DFT results

| formula | symmetry | case | theory | result |
|---|---|---|---|---|
| PbZn₃Te₄ | P4̄3m | - | HSE06 hybrid DFT | formation energy -0.43 eV atom⁻¹ |
| LaNiCuGa | R3m | +3% uniaxial strain along [1-100], other dimensions held | r2SCAN meta-GGA | average nearest-neighbor distance ⟨dNN⟩ 2.557 Å; min. Ga–1NN distance 2.463 Å; maximum first-shell Ga–neighbour separation r_max 2.587 Å |